[r2SCAN] hexagonal La2O3 (P-3m1, #164), Al(La) center, charge 0, C3 but nearly C3v symmetry, atom: the defect's Al, with 4 O as neighbours: on-site force constant along the stiffest axis (all other atoms fixed) = 25.5 eV/Å², second-largest eigenvalue of the single-atom Hessian (all other atoms frozen) = 25.2 eV/Å², lowest eigenvalue of the single-atom Hessian (all other atoms frozen) = 20.1 eV/Å²